{"compound": "SnIn3Au10Co2", "space_group": "Cm, no. 8", "method": "PET-OMat-S (machine-learned potential)", "enthalpy of formation [eV atom⁻¹]": -0.01}
{"compound": "SnGeSiO6", "space_group": "P312, no. 149", "system": "(11-20) face, d_slab = 7.2 Å", "method": "HSE06", "remark": "doubtful: the cells may differ in a second way, such as a distortion that only some of them made, so their differences needn't come from the stated change", "valence band maximum below the vacuum level [eV]": 8.81}
{"compound": "SnGe5", "space_group": "P21/m, no. 11", "method": "r2SCAN", "density of states within about 0.4 eV of the Fermi energy [states/eV per atom]": 0.043}
{"compound": "PdAu6In2", "space_group": "C2/m", "method": "SevenNet-l3i5 (machine-learned potential)", "enthalpy of formation [eV atom⁻¹]": -0.19}